crystal  space group  method  result
Fr2KLaBr6  Fm-3m  r²SCAN+rVV10  valence-band separation Ev1 − Ev2 0.00 eV
C13H5F5O2  P21  r²SCAN+rVV10 shifted to the HSE06 gap  refractive index n for 589 nm light polarised nearly normal to the b–c plane 2.00; refractive index at 4° from [001] at a wavelength of 589 nm 2.27; refractive index nb at 589 nm 2.29
Ca3BiP  R-3c  r²SCAN with spin–orbit coupling  bandgap (r2SCAN, SOC included) 0.90 eV
C6H7Br2N  P21/c  r²SCAN+rVV10  CBM effective mass 8.10 mₑ
Ti3SnH2  Ama2  r2SCAN meta-GGA  magnetisation μ0M 0.21 T; spin polarization P at the Fermi energy -14 %
RhCu5Au2  I4/mmm  r2SCAN meta-GGA  unscreened free-carrier plasma energy ħω_p 4.26 eV; smallest eigenvalue of the unscreened plasma frequency tensor 4.14 eV; localized surface plasmon resonance quality factor −ε1/ε2 at 633 nm 0.68; percentage of solar radiation absorbed by an opaque slab 31 %; visible light transmittance of a 10 nm film 25 %; bandwidth of hyperbolic dispersion 0.00 eV
Ac4O4Se3  Amm2  r²SCAN shifted to the HSE06 gap  a-axis refractive index at 589 nm 4.11; refractive index nb at 589 nm 2.28; real part of the refractive index for E ∥ c at 589 nm 2.23
ordered Ba0.5Sr0.5BeCl4  R-3  HSE06 hybrid DFT  calculated direct band gap 7.06 eV; calculated Eg (with SOC) 6.91 eV